crystal & space group & system & functional & remark & result \\
\hline
B-Nb$_2$O$_5$ & C2/c & Be on the Nb site & HSE06 hybrid DFT & a charge may not be stable; the host's gap is unsure & transition level above valence band (+3/+2) 1.11 eV; transition level below conduction band (+3/+2) 2.97 eV; transition level above valence band (+2/+1) 1.22 eV; transition level below conduction band (+2/+1) 2.86 eV; transition level above valence band (+1/0) 1.27 eV; transition level below conduction band (+1/0) 2.81 eV \\
interstitial Ti atom in amorphous hydrogenated silicon carbonitride, a-SiCN:H, containing 39 at.% H & - & ground-state site in each structural model, averaged over models & DD-PBE0 on r2SCAN geometries & not checked against measurements; the glass is a bond-switching model & transition level above valence band (+1/0) 3.33 eV \\